DFT results

compound & case & method & remark & isotropic component of the ⁶⁹Ga hyperfine coupling tensor [MHz] & ⁶⁹Ga hyperfine tensor principal component with the smallest absolute value [MHz] & ⁶⁹Ga hyperfine tensor eigenvalue of second-largest magnitude [MHz] & gallium-69 principal hyperfine parameter A of largest magnitude [MHz] \\
\hline
amorphous In-Ga oxide (In:Ga = 1:5) & Ga atom (neighbours O at 1.88, 1.90, 1.97, 1.98 and 2.04 Å; nearest metal Ga at 2.89 Å; 2.86 Å from the defect) at interstitial H (charge 0; as H on metal; nearest metals Ga at 2.2 Å, Ga at 2.9 Å, In at 3.1 Å, Ga at 3.3 Å and Ga at 3.3 Å) & r²SCAN & a learned potential made the glass; the structure isn't a minimum in HSE06; this method's Ga and In couplings were 30 to 70% too small in two measured radicals; the isotropic part lacks core polarization; this form is never the stable one in HSE06 & -12.2 & -11.6 & -12.5 & -12.7 \\
amorphous Ga-Zn-O with Ga:Zn = 5:1 & Ga atom (neighbours O at 1.82, 1.84, 1.89 and 1.90 Å; nearest metal Ga at 2.80 Å; 6.34 Å from the defect) at an O vacancy holding one H (charge 0; as H on metal; the missing O was bonded to 2 Ga and 2 Zn; nearest metals Zn at 1.8 Å, Ga at 1.9 Å, Zn at 2.2 Å, Ga at 2.3 Å and Ga at 3.2 Å) & r²SCAN & not checked against measurements; a learned potential made the glass; this method's Ga and In couplings were 30 to 70% too small in two measured radicals; the isotropic part lacks core polarization; this form is never the stable one in HSE06 & 36.1 & 33.8 & 34.1 & 40.5 \\
amorphous Ga2O3 & Ga atom (neighbours O at 1.84, 1.85, 1.87 and 1.91 Å; nearest metal Ga at 3.20 Å; 4.09 Å from the defect) at an O vacancy (charge +1; the missing O was bonded to 4 Ga; nearest metals Ga at 1.7 Å, Ga at 2.1 Å, Ga at 2.2 Å, Ga at 2.3 Å and Ga at 3.3 Å) & r²SCAN & not checked against measurements; a learned potential made the glass; this method's Ga and In couplings were 30 to 70% too small in two measured radicals; the isotropic part lacks core polarization; this form is never the stable one in HSE06 & 142 & 138 & 139 & 150 \\
amorphous In-Ga-Zn-O (In:Ga:Zn = 1:2:1) & Ga atom (neighbours O at 1.87, 1.87, 1.88 and 1.93 Å; nearest metal Ga at 3.05 Å; 4.06 Å from the defect) at an O vacancy (charge +1; the missing O was bonded to 1 In and 2 Ga; nearest metals Ga at 1.7 Å, In at 2.0 Å, Ga at 2.4 Å, Zn at 2.7 Å and Ga at 3.6 Å) & LAK on r²SCAN geometries & not checked against measurements; a learned potential made the glass; the isotropic part lacks core polarization; this form is never the stable one in HSE06 & 56.2 & 53.9 & 54.1 & 60.6 \\
amorphous Ga-Zn-O with Ga:Zn = 1:1 & Ga atom (neighbours O at 1.84, 1.84, 1.84 and 1.86 Å; nearest metal Zn at 3.08 Å; 4.78 Å from the defect) at an O vacancy holding two H (charge +1; as H2; the missing O was bonded to 2 Ga and 2 Zn; nearest metals Ga at 1.9 Å, Zn at 2.4 Å, Zn at 3.0 Å, Zn at 3.0 Å and Ga at 3.1 Å) & LAK on r²SCAN geometries & not checked against measurements; a learned potential made the glass; the isotropic part lacks core polarization; this form is never the stable one in HSE06 & 255 & 248 & 248 & 269 \\
amorphous In-Ga-Zn-O (In:Ga:Zn = 3:1:2) & Ga atom (neighbours O at 1.85, 1.86 and 1.90 Å; nearest metal In at 3.03 Å; 1.81 Å from the defect) with the most spin in its sphere at an O vacancy (charge +1; the missing O was bonded to 2 In, 1 Ga and 1 Zn; nearest metals Ga at 1.8 Å, In at 2.2 Å, In at 2.6 Å, Zn at 2.7 Å and Ga at 3.7 Å) & r²SCAN & not checked against measurements; a learned potential made the glass; it may ionize in a larger cell; this method's Ga and In couplings were 30 to 70% too small in two measured radicals; the isotropic part lacks core polarization; this form is never the stable one in HSE06 & 2555 & 2486 & 2487 & 2691 \\
amorphous In-Ga-O with In:Ga = 1:1 & Ga atom (neighbours O at 1.82, 1.83 and 1.90 Å; nearest metal Ga at 3.15 Å; 1.87 Å from the defect) with the most spin in its sphere at an O vacancy (charge +1; the missing O was bonded to 3 Ga; nearest metals Ga at 1.9 Å, Ga at 2.1 Å, Ga at 2.3 Å, Ga at 3.3 Å and In at 3.4 Å) & r²SCAN & not checked against measurements; a learned potential made the glass; the structure isn't a minimum in HSE06; it may ionize in a larger cell; this method's Ga and In couplings were 30 to 70% too small in two measured radicals; the isotropic part lacks core polarization; this form is never the stable one in HSE06 & 1650 & 1591 & 1593 & 1765 \\
amorphous In-Ga oxide (In:Ga = 1:2) & Ga atom (neighbours O at 1.89, 1.91, 1.92, 1.95 and 1.96 Å; nearest metal Ga at 2.93 Å; 4.8 Å from the defect) at an O vacancy (charge +1; the missing O was bonded to 1 In and 3 Ga; nearest metals Ga at 1.8 Å, Ga at 1.8 Å, Ga at 2.3 Å, In at 2.8 Å and Ga at 3.1 Å) & r²SCAN & not checked against measurements; a learned potential made the glass; this method's Ga and In couplings were 30 to 70% too small in two measured radicals; the isotropic part lacks core polarization; this form is never the stable one in HSE06 & 46.5 & 44.5 & 44.8 & 50.3 \\